W (space group #223), platinum on a lattice site (PtW), lowest-energy inequivalent site; PBEsol on r2SCAN geometries (remark: not checked against measurements); solution energy (against bulk Pt): -0.38 eV
single interstitial W atom in a-SiO2, charge state q = 0, lowest-energy site per supercell, averaged over supercells; r2SCAN (remark: not checked against measurements; a learned potential made the glass); solution energy (against bulk W): 5.65 eV; solution energy (against a free W atom): -2.27 eV
HfC (space group #225), substitutional antimony impurity at the carbon site (SbC); PBEsol on r2SCAN geometries (remark: not checked against measurements); solution energy (against bulk Sb and diamond): 5.96 eV
TaN (space group P-62m), V on Ta's site, the lowest of the inequivalent sites, rich limits set by the pure elements or spontaneous vacancies, ignoring other compounds; PBEsol on r2SCAN geometries (remark: not checked against measurements; may not be converged with the cell's size); solution energy (Ta-rich, V from bulk V): 0.41 eV; solution energy (N-rich, V from bulk V): -2.28 eV
single interstitial B atom in a-Mo2C, seeded in the largest open-volume sites and relaxed, site-averaged; r2SCAN (remark: not checked against measurements; a learned potential made the glass); solution energy (against bulk B): -0.09 eV
Ru2Al3 (space group #139), substitutional tungsten impurity at the aluminum site (WAl), lowest-energy inequivalent site; RPBE on r2SCAN geometries (remark: not checked against measurements); solution energy (against bulk W and bulk Al): 0.92 eV
single interstitial Rh atom in a-LaAlO3, charge state q = 0, lowest-energy site per supercell, averaged over supercells; r2SCAN+rVV10 on r2SCAN geometries (remark: not checked against measurements; a learned potential made the glass); solution energy (against bulk Rh): 2.51 eV; solution energy (against a free Rh atom): -3.28 eV
Ti2CN (space group #141), substitutional lanthanum impurity at the titanium site (LaTi), alloy with ordered site occupancies; RPBE on r2SCAN geometries (remark: not checked against measurements); solution energy (against bulk La and bulk Ti): 5.65 eV
Ni2Al3 (space group #164), substitutional iridium impurity at the nickel site (IrNi); optB86b-vdW on r2SCAN geometries (remark: not checked against measurements); solution energy (against bulk Ir and bulk Ni): -0.36 eV
Ta2N (space group #162), V_Ta–C complex, C coordinated by 5 Ta, host N off-site, including the vacancy formation energy, μ_C from diamond, μ_Ta of elemental Ta; RPBE on rescaled r2SCAN geometries (remark: not checked against measurements); solution energy (without zero-point energy): 1.78 eV
Ti2AlC (space group #194), phosphorus interstitial (P_i), lowest-energy site, P coordinated by 3 Al and 6 Ti, relative to gas-phase P2; r2SCAN+rVV10 on rescaled r2SCAN geometries (remark: not checked against measurements); solution energy (without zero-point energy): -1.66 eV; solution energy (with zero-point energy from r2SCAN): -1.63 eV
NbN (space group P-6m2), Ta on Nb's site; PBEsol on r2SCAN geometries (remark: not checked against measurements); solution energy (against bulk Ta and bulk Nb): -0.02 eV
Ni3Si (space group #221), sulfur interstitial (S_i), lowest-energy site, S coordinated by 6 Ni and 2 Si, relative to gas-phase S2; PBEsol on rescaled r2SCAN geometries (remark: not checked against measurements; the small cell strains the interstitial, raising its energy); solution energy (without zero-point energy): 3.12 eV; solution energy (with zero-point energy from r2SCAN): 3.16 eV
an extra P atom in amorphous Ir45Ta55, relaxed from the largest voids, mean over sites; PBEsol on r2SCAN geometries (remark: not checked against measurements; a learned potential made the glass); solution energy (against bulk P): -1.42 eV; solution energy at the easiest hop's saddle (against bulk P): -0.39 eV
ZrSi2 (space group Cmcm), Al on Zr's site, rich limits set by the pure elements or spontaneous vacancies, ignoring other compounds; PBEsol on r2SCAN geometries (remark: not checked against measurements); solution energy (Zr-rich, Al from bulk Al): 3.92 eV; solution energy (Si-rich, Al from bulk Al): 1.64 eV
single interstitial Rh atom in a-Sc2O3, charge state q = 0, lowest-energy site per supercell, averaged over supercells; r2SCAN+rVV10 on r2SCAN geometries (remark: not checked against measurements; a learned potential made the glass; the glass settled further in some cells); solution energy (against bulk Rh): 2.38 eV; solution energy (against a free Rh atom): -3.41 eV
NbAl3 (space group #139), substitutional magnesium impurity at the aluminum site (MgAl), lowest-energy inequivalent site; PBEsol on r2SCAN geometries (remark: not checked against measurements); solution energy (against bulk Mg and bulk Al): 0.87 eV
TiB2 (space group P6/mmm), Cd on B's site, rich limits set by the pure elements or spontaneous vacancies, ignoring other compounds; optB86b-vdW on r2SCAN geometries (remark: not checked against measurements; may not be converged with the cell's size); solution energy (Ti-rich, Cd from bulk Cd): 6.51 eV; solution energy (B-rich, Cd from bulk Cd): 8.15 eV
NbB2 (space group #191), substitutional beryllium impurity at the niobium site (BeNb); PBEsol on r2SCAN geometries (remark: not checked against measurements); solution energy (against bulk Be and bulk Nb): 2.59 eV
Ta5N6 (space group #193), substitutional rhodium impurity at the nitrogen site (RhN); optB86b-vdW on r2SCAN geometries (remark: not checked against measurements); solution energy (against bulk Rh and N2): 3.66 eV
single interstitial Ir atom in a-MgAl2O4, total charge +2, E_F halfway between the band edges, sample mean over cells with the metal at each cell's lowest-energy site; HSE06 on r2SCAN geometries (remark: not checked against measurements; a learned potential made the glass); solution energy (against a free Ir atom): -2.24 eV
IrSi (space group Pnma), Hf on Ir's site, rich limits set by the pure elements or spontaneous vacancies, ignoring other compounds; r2SCAN (remark: not checked against measurements); solution energy (Ir-rich, Hf from bulk Hf): 0.39 eV; solution energy (Si-rich, Hf from bulk Hf): -1.08 eV
single interstitial Ta atom in a-Ir45Ta55, seeded in the largest open-volume sites and relaxed, site-averaged; RPBE on r2SCAN geometries (remark: not checked against measurements; a learned potential made the glass); solution energy (against bulk Ta): 0.46 eV
IrO2 (space group P42/mnm), Pd on Ir's site; r2SCAN (remark: not checked against measurements); solution energy (against bulk Pd and bulk Ir): 1.48 eV